Computed values

Formula & Space group & System & Method & Remark & Defect formation enthalpy ΔH_f [eV] \\
\hline
ordered Ge1.5Si1.5N4 & No. 174 & neutral germanium vacancy, 28-site supercell, all Δμ = 0 relative to the elemental phases & PET-OMat-S (machine-learned potential) & - & 8.84 \\
SnGe3Se3Te & Pm & neutral Sn-on-Ge antisite (site 2 of 3), 32-atom cell, from the pure elements & rVV10 & - & -0.27 \\
CuInGeSe4 & No. 82 & neutral indium vacancy, 35-site supercell, all Δμ = 0 relative to the elemental phases & LDA & doubtful: it includes the strain energy of another functional's geometry & 3.60 \\
ordered W0.5Mo0.5S2 & No. 160 & neutral tungsten vacancy, 24-site supercell, all Δμ = 0 relative to the elemental phases & MACE-MPA-0+D3(BJ) (machine-learned potential) & - & 4.80 \\